Simulation summary

Formula; Space group; Functional; VB spin splitting [meV]; Coefficient α of the SOC-induced valence-band spin splitting [eV Å]; Conduction-band spin splitting [meV]; Spin-splitting strength α in the conduction band [eV Å]
RbZn(HSeO3)2Br; P2/c; r²SCAN + spin-orbit coupling; 0.00; 0.00; 0.00; 0.00
NaSeO2Br; P2_1/m; r²SCAN + spin-orbit coupling; 0.00; 0.00; 0.00; 0.00